First-principles data

formula & space group & system & method & result \\
\hline
HfO2 & Pca21 & Sr on Hf's site next to Y on Hf's site & PBE0 & ε(0/1−) − E_v 1.28 eV; ε(1−/3−) − E_v 1.82 eV \\
ErAgPb(101̄0) slab & #189 & terminated by a half-occupied layer of ErAgPb, with Ag beneath & r2SCAN & work function Φ 3.71 eV \\